* amorphous GaF3, ligand transfer F* + Si(CH3)4 → CH3* + SiF(CH3)3, which hands CH3 to a top Ga atom (originally bonded to 5 F), 1.39 nm² cell: RPBE//r2SCAN+rVV10 (remark: r2SCAN+rVV10 missed its lab check on barriers; one site of one small amorphous model; the product has a lower form) Ea,overall (largest rise from any state to a later one, incl. desorption) 1.57 eV
* Si–C bond-breaking reaction between H2O and the organosilicate low-k model compound Si(OH)₃-CH₃ in the aqueous phase, microsolvated by 4 additional waters, in pure water, direct adduct-free channel: ωB97M-V/SMD//B3LYP-D4 (remark: this method missed its lab check; the change with temperature is unreliable) overall free-energy barrier ΔG‡ (80 °C, largest climb from the reactants or any earlier minimum) 218.4 kJ mol⁻¹, lg(k/s⁻¹) per bond from Eyring theory in pure H2O at 80 °C -19.4, overall free-energy barrier ΔG‡ (160 °C, largest climb from the reactants or any earlier minimum) 234.8 kJ mol⁻¹, lg(k/s⁻¹) per bond from Eyring theory in pure H2O at 160 °C -15.4